First-principles data

Crystal; Space group; System; Functional; Remark; Result
InGaZnO4; P2/m; Pt on Ga's site, Ga and Zn ordered in rows, charge 0, spin 1/2, about Cs symmetry, nucleus: O with 2 Ga at 1.88 to 2.15 Å and 2 Zn at 1.99 Å, 3.61 Å from the atom with the most spin; PBEsol on HSE06 geometries; -; "isotropic ¹⁷O hyperfine coupling a -14.6 MHz; axial ¹⁷O hyperfine coupling b (A∥ = a + 2b) -1.40 MHz; net spin on the atom (in its Voronoi cell) 0.012 electrons"
densified SiO2 glass; -; one CO2 molecule, at one cell's lowest site, centred 2.66 Å from the nearest atom of the undisturbed glass, closest contact C to O 2.73 Å; rev-vdW-DF2 on r2SCAN+rVV10 geometries; "not checked against measurements; the glass is a bond-switching model"; solution energy (from the free gas, negative if bound) -0.11 eV